Task: estimate the HSE06+D3 result for Hf2Pt2S3Se5 (P3m1) (-2% uniaxial strain along [1-100]).
Answer: cell length a 3.609 angstrom, lattice parameter c 23.51 angstrom, ρ$_{calc}$ 7.661 g/cm^3, average distance from each atom to its closest neighbor 2.501 angstrom, minimum first-shell distance around S 2.396 angstrom and longest S bond length in the first coordination shell 2.528 angstrom

Task: estimate the PBEsol result for rhombohedral NaErTe$_{2}$ (R$\bar{3}$m).
Answer: near-Fermi-level density of states (DOS, window half-width ≈ 0.2 eV) 1.746 states/eV per atom, average electron speed at the Fermi level 0.699 10⁵ m/s, spin polarization near the Fermi level -85.79 % and maximum site-projected spin moment 2.610 μB

Q: What does OFR2 give for Sr2Cu2Al (R-3m) (-1.2% biaxial strain in the (0001) plane)?
A: The near-Fermi-level density of states (DOS, window half-width ≈ 0.2 eV) is 0.689 states/eV per atom.

Task: estimate the BEEF-vdW result for monoclinic PbCaFeN$_{2}$ (C2/m).
Answer: magnetic moment 0.36 μB per atom

Task: estimate the HSE06 result for TaNb2W4Mo (R-3m).
Answer: C$_{33}$ 412.7 GPa, C$_{44}$ 121.4 GPa, Poisson's ratio from the Hill-averaged bulk and shear moduli 0.343, speed of sound (longitudinal, polycrystalline) 5.095 km s⁻¹, polycrystalline shear wave velocity 2.491 km s⁻¹ and θ$_{D}$^el 327.9 K

Q: What does r2SCAN+SOC give for InGaAl5As7 (R3m) (remark: doubtful: it includes the strain energy of another functional's geometry)?
A: The heat of formation is -0.56 eV/atom.

Task: estimate the DSH result for C2ZnN2S2 (C2/m) (at 0.5 GPa).
Answer: calculated lowest direct bandgap 4.549 eV

Task: estimate the MS-PBEl result for monoclinic ordered Zn$_{0.25}$Hg$_{0.75}$P$_{2}$ (C2/m) (+0.75% biaxial strain parallel to (100)).
Answer: calculated VBM–CBM gap 0.00 eV

Q: What does MACE-MPA-0 (machine-learned potential) give for trigonal CdZn$_{2}$Te$_{3}$ (P3m1)?
A: The average volume per atom is 32.1 Å³ per atom.

Task: estimate the rVV10 result for triclinic C$_{14}$H$_{14}$Cl$_{2}$N$_{2}$OCd (P$\bar{1}$).
Answer: heat of formation -0.25 eV/atom

Q: What does PBEsol give for trigonal In$_{3}$PAsSb (P3m1)?
A: The average volume per atom is 29.3 Å³ per atom.

Task: estimate the PBEsol result for trigonal Na$_{2}$LiMnH$_{6}$ (P$\bar{3}$m1).
Answer: lowest zone-center optical phonon frequency (negative if imaginary) 126.1 cm⁻¹

Q: What does r2SCAN give for orthorhombic calcium scandate (Pnma) ([010] axis strained uniaxially by +1.5%)?
A: The calculated VBM–CBM gap is 4.01 eV.

Task: estimate the SOGGA11-X result for CdInGaGeN4 (I-4).
Answer: calculated lowest direct bandgap 3.563 eV

Q: What does PBEsol give for tetragonal TiGeO$_{4}$ (I$\bar{4}$)?
A: The heat of formation is -2.29 eV/atom.

Task: estimate the r2SCAN result for InGa2B2Bi5 (R3m) (+3.6% biaxial strain in the (0001) plane) (remark: doubtful).
Answer: energy difference ΔE with respect to the unstrained lattice 19.32 meV/atom